Q: What does HSE06 give for a Fe(Al) center in magnesium aluminate spinel?
A: The distance from the Fe atom to its nearest neighbour, O (charge -1) is 2.07 Å and the displacement of the Fe atom from the lattice site (charge -1) is 0.00 Å.